GGA-PBEsol predicts that a (0 1 0)-oriented surface of SnS (stannous sulfide) [Pnma] (6.0 Å slab) has an average nearest-neighbor distance ⟨dNN⟩ of 2.494 angstrom, a film thickness measured between the outermost atomic centers of 3.694 angstrom and a minimum interatomic distance of 2.421 angstrom.